AuNi<sub>2</sub>Sn [Fm-3m] | SevenNet-l3i5 (machine-learned potential) | C<sub>11</sub>: 138.5 GPa | C<sub>12</sub>: 151.4 GPa | C<sub>44</sub>: 37.87 GPa
Ga<sub>2</sub>InHf<sub>2</sub>N<sub>5</sub> [R-3m] | SevenNet-l3i5 (machine-learned potential) | C<sub>11</sub>: 281.1 GPa | C<sub>12</sub>: 163.3 GPa | C<sub>13</sub>: 48.42 GPa | C<sub>33</sub>: 170.1 GPa | C<sub>44</sub>: -28.48 GPa
InBN<sub>2</sub> [P3m1] | PBEsol (remark: doubtful: the cell is unstable against strain in DFT) | C<sub>11</sub>: 30.46 GPa | C<sub>12</sub>: 330.4 GPa | C<sub>13</sub>: 110.0 GPa | C<sub>33</sub>: 562.8 GPa | C<sub>44</sub>: 48.71 GPa
RuCu<sub>2</sub> [Fm-3m] | WC | C<sub>11</sub>: 135.3 GPa | C<sub>12</sub>: 143.0 GPa | C<sub>44</sub>: -25.33 GPa | maximum site-projected spin moment: 1.242 Bohr magnetons